an extra Ga atom in amorphous La2O3 (charge +3, mean over cells' lowest sites) was studied in r2SCAN (remark: this method missed its lab check; a learned potential made the glass), where its separation of the gallium atom from its closest neighbor equals 1.83 angstrom.